Formula	Case	Theory	Remark	ΔE(free molecule + empty glass → pre-reaction complex) [eV]
amorphous GeSe	reaction Ge-Ge + H2 → Ge-H + H-Ge of one molecule with one Ge-Ge bond, at one 2.7 Å bond picked for a low transition state, with the attacked Ge bonded to 3 Se and 1 Ge, and the leaving Ge to 2 Se and 2 Ge at angles of 101°, 113° and 127° to the bond	PBE0-D3(BJ) on r2SCAN+rVV10 geometries	not checked against measurements; a learned potential made the glass; other bonds change too	0.33
amorphous As2Se3	reaction As-Se + NH3 → As-NH2 + H-Se of one molecule with one As-Se bond, at one 2.5 Å bond picked as typical, with the attacked As bonded to 3 Se, and the leaving Se to 2 As at an angle of 88° to the bond	r2SCAN+rVV10	not checked against measurements; a learned potential made the glass	0.00
amorphous TeO₂ network	reaction Te-O + NH3 → Te-NH2 + H-O of one molecule with one Te-O bond, at one 2.12 Å bond picked for a low product, with the attacked Te bonded to 4 O, and the leaving O to 2 Te at an angle of 141° to the bond	r2SCAN on r2SCAN+rVV10 geometries	not checked against measurements; a learned potential made the glass; other bonds change too	1.47
hydrogenated amorphous silicon, with 10% H (modelled as H12Si108)	reaction Si-H + NH3 → Si-NH2 + H2 of one molecule with one Si-H bond, at one 1.5 Å bond picked for a low transition state, with the attacked Si bonded to H at 1.50, Si at 2.35, Si at 2.36 and Si at 2.38 Å, and the leaving H to 1 Si	rev-vdW-DF2 on r2SCAN+rVV10 geometries	not checked against measurements; a learned potential made the glass; other bonds change too; some cells of the glass have a lower form	-1.15
amorphous GeSe₂ network	reaction Se-Se + HBr → Se-Br + H-Se of one molecule with one Se-Se bond, at one 2.34 Å bond picked for a low transition state and for a low product, with the attacked Se bonded to 1 Se and 1 Ge, and the leaving Se to 1 Se and 1 Ge at an angle of 101° to the bond	rev-vdW-DF2 on r2SCAN+rVV10 geometries	not checked against measurements; a learned potential made the glass; counted from a lower form of the glass	-0.50
amorphous SnO₂ network	reaction Sn-O + H2O → Sn-OH + H-O of one molecule with one Sn-O bond, at one 2.04 Å bond picked as typical, with the attacked Sn bonded to 7 O, and the leaving O to 3 Sn at angles of 109° and 133° to the bond	r2SCAN on r2SCAN+rVV10 geometries	not checked against measurements; a learned potential made the glass; other bonds change too; the search is unsure in glasses with a metal	0.89
amorphous InGaZnO4	reaction Zn-O + H2 → Zn-H + H-O of one molecule with one Zn-O bond, at one 2.06 Å bond picked as typical, with the attacked Zn bonded to 5 O, and the leaving O to 2 Zn and 2 In at angles of 84°, 115° and 138° to the bond	r2SCAN on r2SCAN+rVV10 geometries	not checked against measurements; a learned potential made the glass; the search is unsure in glasses with a metal	0.64
Si₄₀O₄₀N₁₈C₁₀H₁₄ model of amorphous SiOCN with 11 at.% hydrogen	reaction Si-C + CH3OH → Si-OCH3 + H-C of one molecule with one Si-C bond, at one 1.98 Å bond picked for a low transition state and for a low product, with the attacked Si bonded to 2 O, 1 N and 1 C, and the leaving C to 2 H and 2 Si at angles of 97°, 109° and 140° to the bond	PBE0-D3(BJ) on r2SCAN+rVV10 geometries	not checked against measurements; the glass is a bond-switching model	0.27
amorphous WO₃ network	reaction W-O + H2S → W-SH + H-O of one molecule with one W-O bond, at one 1.81 Å bond picked as typical, with the attacked W bonded to 4 O, and the leaving O to 2 W at an angle of 124° to the bond	PBE0-D3(BJ) on r2SCAN+rVV10 geometries	not checked against measurements; a learned potential made the glass; its cells are open ones, with large voids; the search is unsure in glasses with a metal	-0.54